surface of dried amorphous SiO$_{2}$, with exposed Si atoms under strain and 1.4 free OH per square nanometre, C atom (bonded to 3 H and N; one of 2 alike) of intact adsorbed SiMe3(NMe2), adsorbed at an areal density of 0.69/nm² / HSE06 ΔSCF on r²SCAN+rVV10 geometries (remark: not checked against measurements; one small patch, and a learned potential made the glass; the surface is metastable, as it has a lower form) / binding-energy offset of the C 1s XPS peak from that of C bonded to 3 H and one N in gas-phase N-(trimethylsilyl)dimethylamine: 0.81 eV